Simulation summary

r2SCAN-D4//ωB97X-D3(BJ) gives gaseous Fe(CO)3(PF3) (name: tricarbonyl(trifluorophosphine)iron) (remark: the singlet is spin-contaminated, so the true gap is probably about twice this; a ground state's spin is unsure) an electronic energy of the singlet relative to the triplet of 0.34 eV.